Simulation summary

4H-silicon carbide, complex formed by substitutional B on the C site and a vacancy on the Si sublattice (BC–VSi), Si at the h site, C at the k site, total moment 1 μB for q = +2 and 0 μB for q = +1, metastable geometry for q = +1; DD-r²SCAN (remark: it has rearranged away from the named sites; a lower state was found; one charge is never the lowest (negative U); the same atoms are lower as another defect; from an extrapolated curve; such barriers missed their lab check, and real ones can be far lower); classical electron-capture energy barrier from the crossing of the configuration-coordinate curves, initial charge +2 2.07 eV